Simulation summary

compound & symmetry & system & functional & remark & result & lab value \\
\hline
KLaHf2O6 & P4/mmm & - & DFT-r2SCAN & doubtful & hole eff. mass (directional harmonic avg.) 1.599 m0 & - \\
rhombohedral Cu4Pt & No. 166 & +1.5% biaxial strain in the (0001) plane & WC & - & mean atomic volume 13 Å³ per atom & - \\
orthorhombic Zn2CdTe3 & No. 20 & +2.25% biaxial strain in the (100) plane & revPBE+D3 & - & me* 0.08 m0 & - \\
C11b AlCr2 & No. 139 & +1% uniaxial strain along [110] & DFT-PBE & - & cell length a 2.967 Å; cell length c 8.619 Å; ρ_calc 5.734 g cm⁻³; avg. NN distance rNN 2.456 Å; shortest Cr–neighbor distance in the first coordination shell 2.372 Å; longest Cr–X distance (X = first-shell neighbor) 2.393 Å & unstrained AlCr2 (C11b, I4/mmm): a = 3.005, c = 8.649 Å; unstrained AlCr2 (I4/mmm): density 5.633 g/cm³ (X-ray) \\